Simulation summary

## TiIrBe2 (space group Fm-3m)
DFT (r2SCAN) results
shear modulus: 72 GPa
Young's modulus: 192 GPa

## Sr2Mg(PO4)2 (space group P21/c)
DFT (r2SCAN) results
shear modulus: 39 GPa
Young's modulus: 101 GPa

## In2Mg3Sc3 (space group Pm, No. 6)
r2SCAN+rVV10 results
shear modulus: 29 GPa
Young's modulus: 75 GPa

## CaCu3Sn4O12 (space group Im-3)
r2SCAN+U results
shear modulus: 97 GPa
Young's modulus: 250 GPa

## barium bromosilicate (space group C2/c, No. 15)
r2SCAN+rVV10 results
shear modulus: 18 GPa
Young's modulus: 47 GPa

## In3ZnAg6 (space group P2_1/m, No. 11)
DFT (r2SCAN) results
shear modulus: 25 GPa
Young's modulus: 67 GPa

## DyKO2 (space group R-3m, No. 166)
DFT (r2SCAN) results
shear modulus: 56 GPa
Young's modulus: 139 GPa

## AlZnY (space group P6_3/mmc, No. 194)
DFT (r2SCAN) results
shear modulus: 59 GPa
Young's modulus: 140 GPa

## Ga8Cu3Ca3 (space group Immm, No. 71)
DFT (r2SCAN) results
shear modulus: 54 GPa
Young's modulus: 130 GPa

## zircon-type gadolinium chromate(V)
DFT (r2SCAN) results
shear modulus: 46 GPa
Young's modulus: 124 GPa

## Fe2ZrP2 (space group I4/mmm, No. 139)
DFT (r2SCAN) results
shear modulus: 133 GPa
Young's modulus: 328 GPa

## Ni10SrAs6 (space group Pnma, No. 62)
DFT (r2SCAN) results
shear modulus: 43 GPa
Young's modulus: 115 GPa

## In4NiLa (space group Cmcm, No. 63)
DFT (r2SCAN) results
shear modulus: 36 GPa
Young's modulus: 93 GPa

## Zn3Hf3O (space group Fd-3m, No. 227)
DFT (r2SCAN) results
shear modulus: 88 GPa
Young's modulus: 219 GPa

## SnPdDy (space group Pnma, No. 62)
DFT (r2SCAN) results
shear modulus: 41 GPa
Young's modulus: 109 GPa

## magnesium metagermanate ilmenite
r2SCAN+rVV10 results
shear modulus: 110 GPa
Young's modulus: 277 GPa

## Ga3RhN20O56 (space group P1, No. 1)
r2SCAN+rVV10 results
shear modulus: 8 GPa
Young's modulus: 21 GPa

## MgAs2O6 (space group P-31m, No. 162), no spin
r2SCAN+U results
shear modulus: 90.9 GPa
Young's modulus: 227 GPa

## Ag3In2P3O12 (space group C2/c, No. 15)
r2SCAN+rVV10 results
shear modulus: 39 GPa
Young's modulus: 103 GPa

## Na2Ga2GeS6 (space group Fdd2)
DFT (r2SCAN) results
shear modulus: 10 GPa
Young's modulus: 27 GPa

## W4NbSi10 (space group I4/mmm, No. 139)
DFT (PBEsol) results
shear modulus: 184 GPa
Young's modulus: 433 GPa

## NiLaSb (space group P6_3/mmc, No. 194)
r2SCAN+rVV10 results
shear modulus: 36 GPa
Young's modulus: 94 GPa

## Lu4AsS3 (space group I4/mmm, No. 139)
r2SCAN+rVV10 results
shear modulus: 61 GPa
Young's modulus: 153 GPa

## ZnCu4Ni3 (space group P4/mmm, No. 123)
DFT (r2SCAN) results
shear modulus: 64 GPa
Young's modulus: 172 GPa